DFT results

DD-PBE0 on HSE06 geometries predicts that interstitial C in zinc-blende GaAs in F-43m (charge +1, spin 1/2, about C2v symmetry) has a net spin on all the As atoms of 0.19 electrons, a net spin on all the C atoms of 0.63 electrons and a net spin on all the Ga atoms of 0.18 electrons. r2SCAN+rVV10//rev-vdW-DF2 predicts that MoHOCl2/Mo(110) (remark: the same calculation in rev-vdW-DF2 missed its lab check; a pose with a barely broken bond is lower; some starts fell apart, so it may be short-lived) has a formation energy (against Mo(s), HCl(g), H2O(g) and H2(g)) of -4.99 eV.